First-principles data

Task: estimate the DFT-r2SCAN result for the (110) surface of Ta2NbRu in Fm-3m (11.3 Å film).
Answer: surface energy per unit area 2.70 J m-2

Task: estimate the r²SCAN+rVV10 result for Ni_{Cu} in tetragonal ZrCuGeAs in P4/nmm, no. 129 (1 out of 8).
Answer: substitution energy -0.41 eV

Q: What does DFT-r2SCAN give for rocksalt SrS(0 0 1) surface in Fm-3m, no. 225 (17.9 Å slab)?
A: The surface energy per unit area is 0.46 J m-2.

Q: What does r²SCAN+SOC give for Hf2Ta2TeSe in Imma?
A: The near-Fermi-level density of states (DOS, window half-width ≈ 0.4 eV) is 0.559 states/eV per atom.

Task: estimate the rev-vdW-DF2 result for neutral Ir_{Ca} in tetragonal CaIr4Si2 in P4_2/mnm, no. 136 (cell size N_atoms = 28).
Answer: near-Fermi-level density of states (DOS, window half-width ≈ 0.4 eV) 0.715 states/eV per atom

Task: estimate the MACE-MPA-0 (machine-learned potential) result for Pt_{Pd} (next to 4 Pd and 8 V) in tetragonal V2Pd3 in I4/mmm, no. 139 (1 out of 15).
Answer: substitution energy -0.79 eV

Q: What does rVV10 give for monoclinic CoRhTe2Br2 in Pm, no. 6?
A: The V/N is 25.1 Å3/atom.

Task: estimate the PET-OMAD-S (machine-learned potential) result for tetragonal BaGa4Al3 in P4/mmm, no. 123.
Answer: C44 34.33 GPa and Hill-averaged Poisson ratio 0.288

Task: estimate the DFT-HSE06 result for Sn substituting for Sb (site 1 of 2) in SiSb4Te7 in P-3m1 (1 in 12).
Answer: calculated widest band gap in the vicinity of the Fermi level 0.276 eV and calculated electronic gap between occupied and empty levels 0.000 eV

Task: estimate the PBEsol+U result for Zr substituting for Sr in cubic SrTiO3 in Pm-3m (1 in 8) (remark: doubtful: the moment doesn't fit the electron count, so bands are partly filled on this k-mesh).
Answer: total spin moment m_s of the cell 0.919 μB and maximum spin magnetic moment on a single atom 0.467 μB

Q: What does DFT-HSE06 give for cubic Ba2AuSb(1 1 0) surface in Fm-3m, no. 225 (11.5 Å slab)?
A: The calculated band gap E_g is 0.79 eV.

Q: What does DFT-PBEsol give for rhombohedral CdZn4Se4Te(11-20) surface in R3m, no. 160 (8.2 Å slab)?
A: The surface energy per unit area is 0.27 J m-2.

Q: What does DFT (LDA) give for tetragonal UFe4Sn2(1 0 0) surface in P4_2/mnm, no. 136 (10.6 Å slab)?
A: The calculated band gap E_g is 0.00 eV.

Task: estimate the DFT-r2SCAN result for a vanadium-on-niobium substitution (site 3 of 6) in orthorhombic HfNb6MoN8 in Pmm2, no. 25 (1 out of 12).
Answer: substitution energy 0.43 eV

Q: What does DFT-r2SCAN give for Sn_{In} in tetragonal Ba2SrIn in P4/mmm, no. 123 (dopant: Sn, 25%)?
A: The near-Fermi-level density of states (DOS, window half-width ≈ 0.4 eV) is 1.022 states/eV per atom.

Q: What does TASK give for In_{Al} in tetragonal Fe5Al in P4/mmm, no. 123 (1 out of 4)?
A: The near-Fermi-level density of states (DOS, window half-width ≈ 0.4 eV) is 0.639 states/eV per atom, the spin polarization near the Fermi level is -57.99 %, the total spin moment m_s of the cell is 52.17 μB and the maximum spin magnetic moment on a single atom is 2.775 μB.